DFT results

According to r2SCAN+rVV10, a C atom (in C3H9NSi; bonded to 3 H and Si) of the adsorbed product of the step O-SiMe2(NMe2)* + H → O-SiMe(NMe2)* + CH4 (earlier: SiMe2(NMe2)2 binds at O-H and loses NMe2 as HNMe2) on α-cristobalite SiO2 (101) with silanol number αOH = 4.9 nm⁻² (single silanols) (coverage 0.61 per nm²) (remark: the product may have lower forms) has a d(C–H) of 1.09 Å, a d(C–Si) of 1.86 Å and a height z (z = 0 at the top heavy atom of the adsorbate-free surface) of 1.7 Å.
At the r2SCAN+rVV10 level, a C atom (bonded to H, O and 2 C) of intact adsorbed iPrOH on Mo(110), with half a layer of O in threefold hollows (2×1) (coverage 0.89 per nm²) shows a d(C–H) of 1.09 Å, a d(C–O) of 1.49 Å, a carbon–carbon bond length of 1.51 Å and a height z (z = 0 at the top heavy atom of the adsorbate-free surface) of 2.1 Å.
At the r2SCAN+rVV10 level, a C atom (in C5H13O2Si; bonded to 2 H, C and Si) of the adsorbed product of the step O-H* + Si(nPr)(OMe)3 → O-Si(nPr)(OMe)2* + MeOH on hydroxylated (-111) face of monoclinic-phase HfO2 bearing 2.3 terminal and 2.3 bridging OH groups per square nanometer (coverage 0.76 per nm²) (remark: the product may have lower forms) shows a d(C–H) of 1.10 Å, a carbon–carbon bond length of 1.53 Å, a d(C–Si) of 1.90 Å and a height z (z = 0 at the top heavy atom of the adsorbate-free surface) of 2.4 Å.
At the r2SCAN+rVV10 level, a C atom (in C7H5O2Ru; bonded to H, 2 C and Ru; one of 5 alike) of reacted RuCpEt(CO)2 (split into C7H5O2Ru (on Ru) and C2H5 (on Ru)) on 0.25 ML O(hcp)/Ru(0001)-(2×2) (coverage 0.99 per nm²) (remark: other products may be lower) shows a d(C–H) of 1.08 Å, a length of the shortest carbon–carbon bond of 1.42 Å, a maximum bond distance r_max(C–C) of 1.43 Å, a d(C–Ru) of 2.25 Å and a height z (z = 0 at the top heavy atom of the adsorbate-free surface) of 2.6 Å.